Calculated properties

compound  case  method  remark  BE(Pt 4f7/2) relative to the Fermi edge with single-line experimental calibration [eV]  Pt 4f7/2 CLS relative to the substrate component [eV]
clean Pt(111) surface  surface Pt atom (bonded to 9 Pt, and to C and Co of the adsorbate; 0.2 Å above the adsorbate-free surface's top heavy atom) beside the adsorbed product of the step Co(C5H5)(CO)* → Co(C5H5)* + CO* (earlier: CoCp(CO)2 dissociates at its bond to CO), coverage 0.94 × 10¹⁴ cm⁻²  PBEsol ΔSCF on r2SCAN+rVV10 geometries  its lab check passed, but had no case like this; the program warned about the relaxation's electronic state; the product may have lower forms  71.34  0.28